rhombohedral InAlS3 [R3m] / rev-vdW-DF2 / average electron effective mass 0.21 m0
Na6OS2 [P-3m1] / r²SCAN / static dielectric constant ε0 18.7
trigonal ZrVBr6 [P-31m], at a pressure of 3 GPa / r²SCAN+D3(BJ) / lattice parameter a 6.271 Å / c-axis lattice parameter 6.189 Å / mass per unit volume 4.896 g/cm^3 / average nearest-neighbour interatomic distance 2.583 Å / smallest first-neighbour distance of zirconium 2.616 Å / longest Zr bond length in the first coordination shell 2.616 Å
NiAs-type BaO [P63/mmc], -2.4% uniaxial strain along [1-100] / PBEsol / static dielectric constant ε0 25.8; vs observed: unstrained BaO (rocksalt, Fm-3m): static permittivity 34
tetragonal AgAl4Si [P4/mmm] / r²SCAN+rVV10 / formation enthalpy 0.08 eV per atom
orthorhombic ordered ZrTe0.5Se0.5 [Imma] / rVV10 / DOS within ~0.4 eV of EF 0.655 states/eV per atom / frequency of the highest optical mode at Γ in the computed cell 207.8 cm⁻¹ / alloy formation enthalpy from the P4/nmm parent compounds ZrTe and ZrSe 18.30 meV/atom
MgBi2O6 [P42/mnm], +1% biaxial strain in the (001) plane, other dimensions held / PBEsol / energy relative to the unstrained structure 2.131 meV/atom / avg. in-plane stress (+ = tension) 2.595 GPa
tetragonal ordered Hg0.2Mg0.8S [I-4m2] / r²SCAN / mass per unit volume 3.262 g/cm^3 / average nearest-neighbour interatomic distance 2.462 Å / lattice parameter a 4.052 Å / c-axis lattice parameter 28.40 Å / mean Mg-site bond distance (CN = 4) 2.454 Å
rhombohedral InAl3P2Sb2 [R3m] / r²SCAN0 / calculated minimum direct band gap 2.098 eV
tetragonal Nb4CuIn [I422] / r²SCAN-L / average volume per atom 18.0 Å3/atom
La2PdZnAs2O2 [P-4m2], -0.8% uniaxial strain along [100] / PBEsol (remark: without LO-TO splitting) / ω_max(Γ) 425 cm⁻¹
hexagonal Fe5Co [P-62m] / MACE-MPA-0 (machine-learned potential) / frequency of the highest optical mode at Γ in the computed cell 157.7 cm⁻¹ / enthalpy of mixing ΔH_mix with respect to pure P63/mmc cobalt and P63/mmc iron 28.28 meV/atom
tetragonal CuRh2Pt [I-4m2] / SevenNet-l3i5 (machine-learned potential) / min. optical phonon freq. at Γ (imag. as negative) 107.3 cm⁻¹
ThOF2 [Pmmn] / r²SCAN / min. optical phonon freq. at Γ (imag. as negative) 19.52 cm⁻¹
orthorhombic Ti2NbMoSi4 [Pmm2] / PET-OMat-S (machine-learned potential) / K0 143 GPa
trigonal Ba3OTe2 [P-3m1] / MS0 / hole effective mass (harmonic mean over directions) 0.497 m0
monoclinic CsZnInBr2Cl4 [C2] / r²SCAN / lattice parameter a 6.717 Å / cell parameter along the b axis 11.20 Å / c-axis lattice parameter 8.025 Å / mass per unit volume 3.393 g/cm^3 / average nearest-neighbour interatomic distance 2.617 Å / lattice angle β of the conventional cell 94.52 degrees
Ga2B6N5P3 [P3m1] / HSE06 / average volume per atom 9.4 Å3/atom
orthorhombic Ag2Au2TeSe [Cmm2] / vdW-DF3-opt1 (remark: doubtful: the gap is so narrow that the bands may be crossed or inverted) / calculated VBM–CBM gap 0.04 eV
tetragonal In5N2As3 [I-4m2] / r²SCAN (remark: doubtful) / min. optical phonon freq. at Γ (imag. as negative) 41.39 cm⁻¹
AlB2-type titanium diboride [P6/mmm] / r²SCAN / DOS within ~0.4 eV of EF 0.136 states/eV per atom / in-plane Drude plasma frequency 3.789 eV / product of resistivity and electron mean free path, averaged over directions 22.92 10⁻¹⁶ Ω m² / ab-plane ρ × λ 21.09 10⁻¹⁶ Ω m² / ρ × λ parallel to the c axis 27.73 10⁻¹⁶ Ω m²
Cd6ZnS7 [R3m] / BEEF-vdW / hole effective mass (harmonic mean over directions) 0.357 m0
tetragonal Rb2NbF4 [I4/mmm], in the unit cell of Cs2NbF4 / WC / DOS within ~0.2 eV of EF 0.850 states/eV per atom
corundum divanadium trioxide, (11-20) biaxial strain, ε = -1% / PBEsol / lattice strain perpendicular to the (11-20) planes 1.036 %